First-principles data

When MgSc2Sn (space group P4/mmm) is calculated with PBEsol, the density of states within about 0.4 eV of the Fermi level is 0.956 states/eV per atom.
We ran PBEsol on V₄MoIr₅ (space group P4/mmm) and found that its density of states within about 0.2 eV of the Fermi level is 0.964 states/eV per atom.
We ran HSE06 on the (001) surface of KAsF6 (space group C2/m) (16.8 Å film) and found that its computed smallest direct gap is 8.359 eV.
When Al₇P₄As₃ (space group R3) is calculated with r2SCAN, the elastic constant C33 is 169.8 GPa, the elastic constant C44 is 43.47 GPa, the Poisson's ratio (Hill average) is 0.257, the Vickers hardness (empirical estimate) is 7.422 GPa, the longitudinal speed of sound in a polycrystal is 7.110 km/s and the transverse speed of sound in a polycrystal is 4.067 km/s.